- amorphous In-Ga-Zn-O (In:Ga:Zn = 2:1:1), In atom (with a share of the trapped electrons; neighbours O at 2.06, 2.14 and 2.16 Å; nearest metal Ga at 2.66 Å; 1.77 Å from the defect) at an O vacancy with one H 2.3 Å away (charge -1; as H on metal; the missing O was bonded to 1 In, 1 Ga and 1 Zn; the metals nearest to the vacant site are Ga at 1.6 Å, In at 1.8 Å, Zn at 2.6 Å, Zn at 2.9 Å and Ga at 3.4 Å): HSE06 on r2SCAN geometries (remark: such values missed their lab check, which had only other elements; a learned potential made the glass; metals trap two of the electrons, and in HSE06 such forms are almost never as stable as charge +1) quadrupole coupling C_Q of ¹¹⁵In -200 MHz, field-gradient asymmetry η 0.59
- gas-phase reaction SiF$_4$ + CH$_3$C(O)OH → SiF$_3$OC(CH$_3$)(O) + HF: PBE0-D3(BJ)//ωB97X-D3(BJ) reaction enthalpy at 298 K 50.1 kJ/mol
- bare rutile SnO2(110), ordered monolayer of the carboxylic acid C3H6O2 (R-COOH → RCOO* + H*, R = ethyl, H* on a surface anion): r2SCAN+rVV10 on rev-vdW-DF2 geometries (remark: not checked against measurements; sensitive to the slab's thickness; a small difference, which magnifies errors; at one density or more, not every molecule is bonded to the surface; at one density or more, protons moved, so the layer isn't quite the equation's product) reaction energy per added molecule (on going from 3.11 to 4.66 per nm², negative if favourable) -1.0 eV
- the gas-phase ligand exchange Ti(CH3CH(CH3)O)4 + Si2H6 → TiH(CH3CH(CH3)O)3 + CH3CH(CH3)OSiH2SiH3: transition-state theory with Eckart tunneling on PW6B95-D3(BJ)//ωB97X-D3(BJ) (remark: not checked against measurements) log10 of the rate constant in cm³ molecule⁻¹ s⁻¹ (100 °C, high-pressure limit) -21.9, log10 of the rate constant in cm³ molecule⁻¹ s⁻¹ (200 °C, high-pressure limit) -20.7, log10 of the rate constant in cm³ molecule⁻¹ s⁻¹ (300 °C, high-pressure limit) -19.8, log10 of the rate constant in cm³ molecule⁻¹ s⁻¹ (400 °C, high-pressure limit) -19.2